Cu2C3S3 (P-1), Al-on-C substitution (site 1 of 3), 1 in 12 | r²SCAN | average nearest-neighbor distance at the 2-coordinate dopant site 1.943 angstrom | ΔV_atom/V_atom 1.571 %
YInSe2 (R3m), neutral In-on-Se antisite (3-fold site), 28-atom cell, from the pure elements | HSE06 (remark: doubtful: it includes the strain energy of another functional's geometry) | defect formation enthalpy ΔH_f 4.0 eV
LaYRu2Si2 (P4mm) | SevenNet-0 (machine-learned potential) | E_form -0.8 eV per atom
Hf4NbS10 (C2/m) | rVV10 | average DOS within approximately ±0.4 eV of the Fermi level 0.290 states/eV per atom
Sc2RhZn(110) (Fm-3m), 6.9 Å film | GGA-PBEsol | work function 3.7 eV
Mg2RuPt9 (P4/mmm), Au substituting for Pt (site 3 of 4), 1 in 18 | HSE12 | average DOS within approximately ±0.4 eV of the Fermi level 0.483 states/eV per atom
ordered Zr0.25Ti0.75Au (P4mm), neutral vacancy on the Ti sublattice (next to 6 Au, 6 Ti and 2 Zr), 32-atom cell | HSE06 | average DOS within approximately ±0.4 eV of the Fermi level 0.501 states/eV per atom
monoclinic Ba2BiSbO6 | HSE06 | min. internuclear distance 1.996 angstrom
Ta2Nb5(0001) (R-3m), 6.6 Å film | r²SCAN | work function 3.7 eV
Pb2SeTe (Pmmn), neutral Pb-on-Te antisite, 32-atom cell | LDA (remark: doubtful) | net μ_spin per cell 0.240 μB | maximum atom-resolved spin moment 0.030 μB
WSSe (Pnnm), neutral vacancy on the S sublattice, 24-atom cell, from the pure elements | rev-vdW-DF2 | defect formation enthalpy ΔH_f 3.5 eV
Zr3RhPd2Al3(10-10) (P-62m), 18.5 Å film | GGA-PBEsol | surface energy γ 2.1 J m⁻²
SrCuGe (P4/nmm) | HISS | average DOS within approximately ±0.4 eV of the Fermi level 0.390 states/eV per atom
Ca2Sc2Sb2P (I4/mmm) | MS-PBEl | average DOS within approximately ±0.4 eV of the Fermi level 0.650 states/eV per atom
Au4SnGeSb2 (Imma) | GGA-PBEsol | calculated band gap E_g 0.0 eV
Ge2Si5C5Sn2 (R3m), Pb substituting for Ge (site 2 of 2), 1 in 6 | HSE06 | average DOS within approximately ±0.4 eV of the Fermi level 0.123 states/eV per atom